The reaction Se-Se + HCl → Se-Cl + H-Se of one molecule with one Se-Se bond in GeSe$_{2}$ (amorphous) (mean over 3 typical bonds) was studied in r²SCAN on r²SCAN+rVV10 geometries (remark: the same calculation in r2SCAN+rVV10 missed its lab check on reaction energies; a learned potential made the glass; many such bonds gave no path; at some sites the attacked bond doesn't fully break), where its reaction energy (from the free gas and the empty glass, negative if favourable) equals 0.82 eV.

Within LAK on r²SCAN geometries, an O atom (bonded to 2 Ga and 2 Zn; 2.64 Å from the defect) at an O vacancy holding one H (charge -1; as H on metal; the missing O was bonded to 1 In and 2 Ga; nearest metals In at 1.8 Å, Ga at 1.8 Å, Ga at 2.4 Å, Zn at 2.8 Å and In at 2.9 Å) in a-In–Ga–Zn–O with cation ratio In:Ga:Zn = 2:3:1 (remark: such values missed their lab check; a learned potential made the glass; metals trap two of the electrons, and in HSE06 such forms are almost never as stable as charge +1) is found to have a quadrupole coupling C_Q of ¹⁷O of 2.17 MHz.

Within RPBE//r²SCAN+rVV10, the reaction O-BH2* + NH3 → O-BH(NH2)* + H2 (co-reactant's ligand exchange; following O-H* + BH3 → O-BH2* + H2; the grafted B is bonded to one O of the surface) on α-cristobalite SiO$_{2}$(101) with a single-silanol surface concentration of 4.9 × 10¹⁴ cm⁻² (1.63 nm² cell) (remark: r2SCAN+rVV10 missed its lab check on barriers) is found to have an activation barrier (from the adsorbed state) of 1.16 eV, a transition-state energy (relative to the separated reactants) of 0.27 eV and a reverse barrier (from the adsorbed products) of 1.35 eV.

the reaction SiH2Cl2* → SiHCl2* + H* on Si-terminated tetragonal WSi2(112) precovered with 4.8 CH3 per nm² (1.24 nm² cell) was studied in optB88-vdW//rev-vdW-DF2 (remark: the same calculation in rev-vdW-DF2 missed its lab check on clean surfaces' barriers; the surface itself rearranges; the layer rearranges into a higher form than its reference, and a lower one may exist; the saddle is mainly another motion than the bond's breaking), where its reverse activation barrier from the separately adsorbed products equals 1.23 eV.

a near-interface Si dangling bond with three O back-bonds at SiO$_{2}$/Si-strained Si$_{0.75}$Ge$_{0.25}$(110) (4.3 Å into the amorphous SiO2 from interface 2, total charge 0, reaction: Si• + H2S → Si-SH + H) was studied in HSE06 + transition-state theory with a kT/h prefactor (remark: one path at one site in one model; the bonds that change differ from those named; only one step of a longer route, starting from an intermediate; not checked against measurements), where its log10 of the zero-point-corrected reverse rate per second (at 125 °C) equals 6.3 and its log10 of the zero-point-corrected reverse rate per second (at 400 °C) equals 9.2.

H$_{3}$O⁺-mediated In–N bond hydrolysis in InCl$_{2}$(H$_{2}$O)–NH$_{2}$ (InN cluster model) in aqueous solution (3 further explicit waters, etchant at 1 mol/L, hydrolysis) was studied in ωB97M-V/SMD//B3LYP-D4 (remark: this method missed its lab check; includes the metal's uptake of water; the metal may hold too few waters), where its Gibbs energy of the product complex relative to the separated reactants (25 °C) equals -19.6 kJ/mol.

polar orthorhombic (Pca21) HfO2 with Ba on 3.12% of the cation sites and Nb on 6.25% of the cation sites (stress-free, one quasi-random Hf29Nb2BaO64 cell, uniform polarization reversal through the tetragonal structure) was studied in PBEsol (remark: not checked against measurements), where its switching barrier equals 61.2 meV per formula unit, its energy of the reversed state relative to the start, with the dopants left in place equals -7.2 meV per formula unit and its spontaneous polarization (half the charge switched along c) equals 54.2 μC/cm².

gaseous Ge(MeCp)2 (name: bis(methylcyclopentadienyl)germanium) was studied in G0W0@ωB97X-D3(BJ)//ωB97X-D3(BJ), where its binding energy of occupied level 1 (counted from the highest, with levels of like energy grouped) equals 7.8 eV, its binding energy of occupied level 2 (counted from the highest, with levels of like energy grouped) equals 9.0 eV, its binding energy of occupied level 3 (counted from the highest, with levels of like energy grouped) equals 9.1 eV, its binding energy of occupied level 4 (counted from the highest, with levels of like energy grouped) equals 9.4 eV, its binding energy of occupied level 5 (counted from the highest, with levels of like energy grouped) equals 12.2 eV and its binding energy of occupied level 6 (counted from the highest, with levels of like energy grouped) equals 12.6 eV.

The ($\mathrm{Si_{Hf}}$ + $\mathrm{Sr_{Hf}}$) complex in m-HfO$_{2}$ (charge -2) was studied in r2SCAN, where its Bader charge of Hf (one atom 4.5 Å from the defect's centre) equals 2.64 e.

Within harmonic transition-state theory on RPBE//rev-vdW-DF2, the reaction ZrCp2* → Zr(Cp)* + (Cp)* on Al-terminated D023-ZrAl3(110) (remark: the saddle is mainly another motion than the bond's breaking) is found to have a log10 of the forward rate constant in s⁻¹ (200 °C) of 12.6, a log10 of the forward rate constant in s⁻¹ (300 °C) of 12.7, a log10 of the forward rate constant in s⁻¹ (400 °C) of 12.7 and a log10 of the backward rate constant in s⁻¹ (300 °C, per site at unit coverages) of 5.3.

Within collision-limit rate theory on r²SCAN-D4//ωB97X-D3(BJ), the reaction of WH$_{3}$Cl$_{2}$ with H$_{2}$ to form WH$_{4}$Cl and HCl in the gas phase (remark: the same calculation in ωB97M-V missed its lab check on rates; no saddle was found, and the real rate may be far lower; a second search found a slower path, over a saddle; strong spin-orbit coupling is left out) is found to have a log10 of an upper bound on the rate constant in cm³ molecule⁻¹ s⁻¹ (100 °C, high-pressure limit) of -28.7, a log10 of an upper bound on the rate constant in cm³ molecule⁻¹ s⁻¹ (200 °C, high-pressure limit) of -24.2, a log10 of an upper bound on the rate constant in cm³ molecule⁻¹ s⁻¹ (300 °C, high-pressure limit) of -21.3 and a log10 of an upper bound on the rate constant in cm³ molecule⁻¹ s⁻¹ (400 °C, high-pressure limit) of -19.3.

Within HSE06, the $\mathrm{Na_{C}}$ defect in diamond (C) (charge -1, spin 1, about C2v symmetry) is found to have a net spin on all the C atoms of 1.90 electrons and a net spin on all the Na atoms of 0.10 electrons.

Within LAK on r²SCAN geometries, an O atom (bonded to 3 In and 1 Ga; to 2 In and 1 Ga without the defect; 3.54 Å from the defect) at interstitial H (charge +1; as a hydroxyl; nearest metals Ga at 2.5 Å, In at 2.5 Å, Ga at 2.7 Å, In at 2.7 Å and Ga at 3.0 Å) in amorphous In-Ga-O with In:Ga = 3:1 (remark: such values missed their lab check; a learned potential made the glass; includes a lasting rearrangement of the glass; the sign means little, as η is near 1) is found to have a quadrupole coupling C_Q of ¹⁷O of -2.76 MHz.

BaZrO3 in Pm-3m (cubic perovskite structure, in tension along [100], other stresses relaxed) was studied in r2SCAN (remark: past the first instability in r2SCAN), where its lowest phonon frequency (over a small supercell's wavevectors without the translations, negative if imaginary, at 5% tensile strain) equals -3.71 THz, its lowest phonon frequency (over a small supercell's wavevectors without the translations, negative if imaginary, at 10% tensile strain) equals -7.33 THz and its lowest phonon frequency (over a small supercell's wavevectors without the translations, negative if imaginary, at 17.5% tensile strain) equals -9.45 THz.

Within PBEsol on HSE06 geometries, the $\mathrm{Pd_{Si}}$ defect in β-Si$_{3}$N$_{4}$ (charge -3, spin 1/2, about C1 symmetry, nucleus: N with 3 Si at 1.72 to 1.80 Å, 3.03 Å from the atom with the most spin) is found to have an isotropic ¹⁴N hyperfine coupling a of 5.44 MHz, an axial ¹⁴N hyperfine coupling b (A∥ = a + 2b) of 0.49 MHz, a quadrupole coupling eQVzz/h of ¹⁴N of -2.06 MHz and a net spin on the atom (in its Voronoi cell) of 0.011 electrons.

Within LAK on r²SCAN geometries, an O atom (bonded to 1 Ga and 2 Zn; 2.41 Å from the defect) at an O vacancy (charge 0; the missing O was bonded to 2 Ga and 2 Zn; nearest metals Ga at 1.6 Å, Ga at 1.8 Å, Zn at 2.5 Å, Zn at 2.6 Å and Zn at 2.8 Å) in amorphous Ga-Zn oxide (Ga:Zn = 2:1) (remark: such values missed their lab check; a learned potential made the glass) is found to have a quadrupole coupling C_Q of ¹⁷O of 5.27 MHz.

Ga on Si's site next to Te on Si's site in diamond cubic Si in Fd-3m (charge 0, spin 1/2, about C3v symmetry, nucleus: Si with 4 Si at 2.35 to 2.36 Å, 5.77 Å from the atom with the most spin, mean of 3 alike) was studied in PBEsol on HSE06 geometries (remark: the cell is far too small for this state; sensitive to the k-mesh), where its net spin on the atom (in its Voronoi cell) equals 0.004 electrons.

InAlP$_{2}$ (P-4m2) doped with cadmium to 6.8×10²⁰ cm⁻³ (6.25% of the aluminum sites) (ordered alloy, periodic array of neutral dopants, at the undoped r2SCAN lattice, site symmetry -42m) was studied in r2SCAN (remark: not checked against measurements), where its mean nearest-neighbor distance of Cd equals 2.542 Å, its displacement of Cd from the lattice site equals 0.00 Å and its mean nearest-neighbor distance of the replaced atom in the undoped host equals 2.389 Å.

Within harmonic transition-state theory on optB88-vdW//rev-vdW-DF2, MoO$_{2}$I$_{2}$* → MoOI$_{2}$* + O* on Mo(110) precovered with 14.3 Al/nm² (1.12 nm² cell) (remark: the same calculation in rev-vdW-DF2 missed its lab check on clean surfaces' barriers; it may split as it lands; may be too fast, as any rise to the separated fragments isn't counted) is found to have a log10 of the forward rate constant in s⁻¹ (200 °C) of 6.8, a log10 of the forward rate constant in s⁻¹ (300 °C) of 7.8 and a log10 of the forward rate constant in s⁻¹ (400 °C) of 8.5.

Within r2SCAN, an In atom (bonded to 5 O; to 6 O without the defect; 2.29 Å from the defect) at an O vacancy holding one H (charge +1; as H on metal; the missing O was bonded to 2 In and 2 Zn; nearest metals Zn at 2.0 Å, In at 2.3 Å, In at 2.3 Å, Zn at 3.0 Å and Zn at 3.1 Å) in amorphous In-Ga-Zn oxide (In:Ga:Zn = 2:1:3) (remark: not checked against measurements; a learned potential made the glass; without the cell's charged background, about 0.2 eV higher per unit of positive charge; with the core hole its sign may differ) is found to have an initial-state In 1s binding-energy shift (relative to its element's mean in the defect-free film) of 0.16 eV and an initial-state In 1s binding-energy shift (relative to the same atom without the defect) of 0.47 eV.

Within r²SCAN+rVV10, the ligand transfer F* + CH3COOH → CH3COO* + HF, which hands CH3COO to a top Zr atom (originally bonded to 6 F) on beta-ZrF$_{4}$ (100) (1.54 nm² cell) (remark: not checked against measurements; the product has a lower form) is found to have a reaction energy (from the separated reactants to the separated products) of 0.18 eV and a desorption energy of the gaseous product of 1.05 eV.

A Zn atom (neighbours O at 1.94, 1.97 and 2.06 Å; H at 1.85 Å; nearest metal In at 2.97 Å; 1.85 Å from the defect) at an O vacancy holding one H (charge -1; as H on metal; the missing O was bonded to 2 In and 2 Zn; nearest metals Zn at 1.7 Å, Zn at 2.0 Å, In at 2.1 Å, In at 2.1 Å and In at 3.1 Å) in a-In–Ga–Zn–O with cation ratio In:Ga:Zn = 1:1:2 was studied in LAK on r²SCAN geometries (remark: such values missed their lab check; a learned potential made the glass; it may ionize in a larger cell; metals trap two of the electrons, and in HSE06 such forms are almost never as stable as charge +1), where its quadrupole coupling C_Q of ⁶⁷Zn equals -26.8 MHz and its field-gradient asymmetry η equals 0.67.

Within ωB97X-D3(BJ), the gas-phase ligand exchange Ni(tmeda)Cl2 + Al(CH3)3 → Ni(tmeda)(CH3)Cl + Al(CH3)2Cl (tmeda: tetramethylethylenediamine) is found to have a Al-Cl distance (new bond in the second product) of 2.11 Å, a Al-Cl Mayer bond order (new bond in the second product) of 1.14 and a Hirshfeld charge on the Al in the second product of 0.58 e.

The ($\mathrm{La_{Al}}$ + $\mathrm{La_{Al}}$) complex in alpha-Al$_{2}$O$_{3}$ (charge -1, spin 1/2, about C1 symmetry) was studied in r²SCAN on HSE06 geometries, where its net spin on all the Al atoms equals 0.08 electrons, its net spin on all the La atoms equals 0.58 electrons and its net spin on all the O atoms equals 0.34 electrons.

ZnEt2 adsorbed on bare rutile GeO2(110) (coverage 0.93 per nm², intact) was studied in r²SCAN+rVV10 (remark: at best metastable, as a reacted form is lower in r2SCAN+rVV10), where its deformation energy of the surface equals 0.23 eV, its deformation energy of the adsorbate equals 0.26 eV, its interaction energy of the deformed adsorbate and surface equals -1.68 eV and its nonlocal dispersion term of the adsorption energy equals -0.51 eV.

An O atom (bonded to 2 In and 1 Ga at 1.82 to 2.14 Å) in a-In–Ga–Zn–O with cation ratio In:Ga:Zn = 3:2:1 (defect-free, quenched sample 4) was studied in r2SCAN (remark: such values missed their lab check; a learned potential made the glass), where its quadrupole coupling C_Q of ¹⁷O equals 5.32 MHz and its field-gradient asymmetry η equals 0.53.

S migration along the Σ5 (210)[001] symmetric tilt grain boundary in fcc Rh was studied in r2SCAN (remark: this method missed its lab check), where its migration barrier of the pair of substitutional S and a vacancy on Rh sites (along [001]) equals 0.98 eV, its migration barrier of the pair of substitutional S and a vacancy on Rh sites (along [1-20]) equals 1.40 eV, its migration barrier of the S interstitial or interstitialcy (along [001]) equals 1.10 eV and its migration barrier of the S interstitial or interstitialcy (along [1-20]) equals 1.48 eV.

Within ωB97X-D3(BJ), the transition state for conversion of Si(OCH$_{3}$)$_{3}$(OH) and H$_{2}$O into Si(OCH$_{3}$)$_{2}$(OH)$_{2}$ and CH$_{3}$OH by homogeneous vapor-phase protonolysis (singlet path) is found to have a Si-O distance (breaking bond) of 1.83 Å, a Si-O Mayer bond order (breaking bond) of 0.71, a H-O distance (breaking bond) of 1.31 Å, a H-O Mayer bond order (breaking bond) of 0.37, a Si-O distance (forming bond) of 1.90 Å and a Si-O Mayer bond order (forming bond) of 0.83.

the aqueous cleavage of the Si-Ge bond of Si(OH)-Ge at a corner of a ten-atom cage cut from silicon and capped with H, as on a (111) face, with Si elsewhere (a cluster model of SiGe) by HF2⁻ (3 further explicit waters, etchant at 1 mol/L, an alternative to the lowest path found, associative path) was studied in PBE0-D3(BJ)/SMD//B3LYP-D4 (remark: this method missed its lab check; ωB97M-V's barriers for Ge and SiGe are far above those from measured etch rates), where its Gibbs energy barrier at 25 °C (largest rise from the reactants or any minimum reached first) equals 71.5 kJ/mol.

Within DD-PBE0 on HSE06 geometries, the ($\mathrm{Ag_{Zn}}$ + $\mathrm{N_{O}}$) complex in zincite (ZnO) (charge -1, spin 1/2, about C3v symmetry, nucleus: O with 4 Zn at 1.98 Å, 5.41 Å from the atom with the most spin) is found to have an isotropic ¹⁷O hyperfine coupling a of -1.80 MHz, an axial ¹⁷O hyperfine coupling b (A∥ = a + 2b) of -0.21 MHz, a quadrupole coupling eQVzz/h of ¹⁷O of 0.14 MHz and a net spin on the atom (in its Voronoi cell) of 0.002 electrons.

Within HSE06, O_i near the o-Hf$_{0.5}$Zr$_{0.5}$O$_{2}$(100)/a-SiO$_{2}$ interface (0.4 Å into the orthorhombic Hf0.5Zr0.5O2 from interface 1, bonded to 1 Hf + 2 O at charge +2, bonded to 1 Hf + 1 Si + 1 Zr at charge -2) (remark: one site in one model; the defect moves or rebonds away from this site; its depth differs with its charge; this method missed its lab check) is found to have a transition level above valence band of orthorhombic Hf0.5Zr0.5O2 (+1/0) of 1.40 eV, a transition level below conduction band of orthorhombic Hf0.5Zr0.5O2 (+1/0) of 4.17 eV, a transition level above valence band of amorphous SiO2 (+1/0) of 1.97 eV and a transition level below conduction band of amorphous SiO2 (+1/0) of 5.50 eV.

Within r2SCAN, interstitial C near the interface of Al2O3 on 4H-SiC(0001) (0.5 Å into the amorphous Al2O3 from interface 2, the C face, (000-1), of 4H-SiC against Al2O3, bonded to 1 C + 3 Si at charge +2, bonded to 2 Al + 1 C + 1 Si at charge -4) (remark: one site in one model; includes a wider rearrangement of the stack; involves a charge that breaks a bond of the interface's own; not converged with the cell's size; the same calculation in HSE06 missed its lab check) is found to have an effective correlation energy U (charge -1) of -0.95 eV and an effective correlation energy U (charge -2) of 1.84 eV.